Computed values

| Formula | Case | Functional | Remark | Result |
|---|---|---|---|---|
| cyclo[CH(SiH<sub>3</sub>)CHCHCHCH](ads) → Cp(ads) + SiH<sub>3</sub>(ads) on the Si-terminated (111) surface of C54-TiSi<sub>2</sub> | - | RPBE//rev-vdW-DF2 | the reactant is unbound in this method, so this means little | E<sub>a</sub> from the adsorbed reactant 0.50 eV |
| ZnO | defect pair of Zn-site Al and Zn-site Na (Al<sub>Zn</sub>–Na<sub>Zn</sub>), charge 0, atom: Al with 4 O at 1.75 to 1.80 Å, part of the defect | DFT (r2SCAN) | - | ground-state Bader charge of Al 2.47 e |
| monoclinic HfO<sub>2</sub> | Hf-site B (B<sub>Hf</sub>), charge -1, C1 symmetry, local vibrational mode: the highest of 3 | DFT (r2SCAN) | its lab check passed, but had no case like this | isotopic shift Δν in the harmonic approximation (¹⁰B relative to ¹¹B at the B atom of the defect) 46.6 1/cm; harmonic wavenumber shift Δν for ¹⁸O-for-¹⁶O substitution at one oxygen atom 1.36 Å from the defect's boron -12.0 1/cm |
| tetragonal (P42/nmc) HfO<sub>2</sub> supercell with 12.5 Al atoms per 100 cation sites and 3.12 compensating vacancies per 100 O sites, with the dopants filling consecutive cation planes stacked along [001] of the polar phase | fully relaxed Hf<sub>28</sub>Al<sub>4</sub>O<sub>62</sub> supercell | HSE06 on r2SCAN+rVV10 geometries | the same calculation in r2SCAN+rVV10 missed its lab check; the tetragonal cell is distorted, and is tetragonal only on average | total energy relative to the ferroelectric orthorhombic phase (Pca21) -0.9 meV per formula unit |
| initially bare Cu(111), after adsorbing 13.7 O per nm² | removal of one surface atom as Cu(g), 0.66 nm² cell | RPBE//r2SCAN+rVV10 | not checked against measurements; a rebuilt layer, which a real surface needn't reach; an upper bound | energy required for removal at the least strongly held site found, any ligands being taken from the surface 3.22 eV |
| HexSH adsorbed on hydroxylated monoclinic ZrO2(-111), with 4.5 bridging OH per nm² | coverage 0.75 per nm², reacted: split into C6H13S (on Zr) and H (on O), 1 S-H bond opened | RPBE-D3//r2SCAN+rVV10 | not checked against measurements; other products may be lower | reaction energy for chemisorption from the gas, with reaction at the surface (negative = exothermic) -1.17 eV |
| FE KNbO<sub>3</sub> (tetragonal, P4mm, (001) orientation) contacted on both sides by TiC(001) electrodes shorted together | 16 cation planes thick, ending in NbO2 below and KO above, rock-salt TiC strained to fit the film, abrupt single-domain model, polarized away from the top interface, at the interface that the polarization points toward | r2SCAN+rVV10 | not checked against measurements; the electrode is strained by up to 8.1% | area-normalised count of contacts from film niobium to electrode titanium 25.4 per nm²; shortest distance from a film niobium atom to an electrode titanium atom 2.99 Å; mean separation of film Nb and electrode Ti atoms in contact across the interface 3.00 Å |
| the reaction COOH* → CO2* + H* on Ni/Si-terminated NiSi(010) (axes b < a < c) | - | RPBE//rev-vdW-DF2 | not checked against measurements | ΔE<sub>rxn</sub> (species adsorbed separately) -0.55 eV |
| amorphous Si3N4 with 4.3 NH2 and 4.3 NH per nm² | H2O adsorbed on a full inhibitor layer of benzotriazole (bound by benzotriazole + NH2* → C6H4N3* + NH3; 3.4 per nm²), 1.16 nm² cell | HSE06-D3(BJ)//r2SCAN+rVV10 | r2SCAN+rVV10 missed its lab check on layers' densities and losses; one patch of a glass that a learned potential made; the slab has a lower form | energy of molecular adsorption, with negative values meaning bound -0.56 eV |
| amorphous SiO<sub>2</sub> surface with 4.1 OH groups per nm² | band of the antisymmetric Si-O stretch of O bonded to two Si (one mode per cell) at the reacting site after the step O-H* + Si(nPr)Cl3 → O-Si(nPr)Cl2* + HCl, slab model with a cell area of 1.5 nm² | DFT-PBEsol | not checked against measurements; one small patch, and a learned potential made the glass; the product may have lower forms; rough, from few k-points | per-cell infrared absorption intensity summed over x and y in the surface plane 370 km/mol |
| isolated system of one neutral oxygen atom and one neutral barium atom | lowest unrestricted SCF solution located | scalar-relativistic r2SCAN | - | ⟨S²⟩ at 1.1 Å 0.00; ⟨S²⟩ at 1.2 Å 0.00; ⟨S²⟩ at 1.3 Å 0.00; ⟨S²⟩ at 1.4 Å 0.00; ⟨S²⟩ at 1.5 Å 0.00; ⟨S²⟩ at 1.6 Å 0.00 |
| pristine Mo(110) | Pt atom (in C8H13Pt; bonded to 3 C, and to 3 Mo of the surface) of the adsorbed product of the step Pt(MeCp)Me3 → Pt(MeCp)Me2* + Me*, surface coverage 0.89 nm⁻² | r2SCAN on r2SCAN+rVV10 geometries | the product may have lower forms | Bader charge on Pt in the ground state -0.17 e; final-state partial charge on Pt from Bader analysis, including the charge of the core hole -0.10 e; Bader electron gain ΔN of the adsorbate in response to core ionization (overestimates the transferred charge) 0.84 |